Calculated properties

O at the Σ5 (001) twist grain boundary in fcc Rh, interstitial, 2.77 solute atoms per nm² by r2SCAN + Landauer transport (remark: this method missed its lab check on pure metals' clean boundaries; may not be converged) => excess specific resistance relative to the clean boundary 0.006 fΩ m², specific resistance (resistance × area) 0.404 fΩ m², 1 − T̄ (T̄ = mean electron transmission probability) 49.0 %, area-normalised Landauer conductance, G/A 1.214 ×10¹⁵ S/m²